Q: What does GGA-PBEsol give for Au in #166 (remark: without LO-TO splitting)?
A: The top optical phonon is 128 cm⁻¹.

Task: estimate the r²SCAN result for AgBS$_{2}$ in #12 (on the lattice of AgBSe2) (remark: without LO-TO splitting).
Answer: top optical phonon 682 cm⁻¹

Q: What does HSE06 give for NbRu$_{2}$Al in #225 (+0.8% uniaxial strain along [001]) (remark: without LO-TO splitting)?
A: The top optical phonon is 312 cm⁻¹.

Q: What does r²SCAN give for La2Co2AlSi in P4mm (remark: without LO-TO splitting)?
A: The top optical phonon is 358 cm⁻¹.